Calculated properties

Formula & Space group & Theory & Average Cr-site bond length (5 nearest neighbors) [Å] \\
\hline
Cr6C5 & C2/m & DFT-r2SCAN & 2.007 \\